{"compound": "WC-type tantalum arsenide", "system": "-1.5% (0001) biaxial strain", "method": "GGA-PBE", "volume [Å³ per atom]": 17.3}